Formula, System, Theory, Remark, Nuclear quadrupole interaction constant C_Q(¹¹⁵In) [MHz], EFG asymmetry parameter η
a-In-Zn-O (cation ratio In:Zn = 2:1), "In atom (with a share of the trapped electrons; neighbours O at 2.12, 2.15, 2.18 and 2.20 Å; nearest metal In at 2.77 Å; 4.55 Å from the defect) at interstitial H (charge -1; as a hydroxyl; nearest metals In at 2.5 Å, Zn at 2.5 Å, In at 2.6 Å, In at 2.7 Å and In at 3.0 Å)", LAK on r²SCAN geometries, "such values missed their lab check, which had only other elements; a learned potential made the glass; it may ionize in a larger cell; metals trap two of the electrons, and in HSE06 such forms are almost never as stable as charge +1", -162, 0.56
a-In-Ga-O (cation ratio In:Ga = 2:1), "In atom (bonded to 6 O; 3.40 Å from the defect) at an O vacancy holding one H (charge -1; as H on metal; the missing O was bonded to 2 In and 1 Ga; nearest metals In at 1.9 Å, In at 2.0 Å, Ga at 2.8 Å, In at 3.4 Å and In at 3.4 Å)", r2SCAN meta-GGA, "such values missed their lab check, which had only other elements; a learned potential made the glass; it may ionize in a larger cell; metals trap two of the electrons, and in HSE06 such forms are almost never as stable as charge +1; includes a lasting rearrangement of the glass; the sign means little, as η is near 1", -302, 0.98